Simulation summary

| formula | symmetry | case | functional | result |
|---|---|---|---|---|
| Si2GeSn | #156 | - | GGA-PBEsol | unit cell dimension a 4.061 Å; c lattice constant 6.723 Å; density ρ 4.280 g/cm^3; mean distance to the closest neighbouring atom 2.429 Å; smallest separation between two non-hydrogen atoms 2.359 Å |
| SiGe | #166 | substitutional C on the Ge site, 1 in 14 | r²SCAN | unit cell dimension a 3.869 Å; c lattice constant 18.93 Å; mean dopant-site bond length (CN = 4) 2.042 Å; relative change in volume per atom -4.399 % |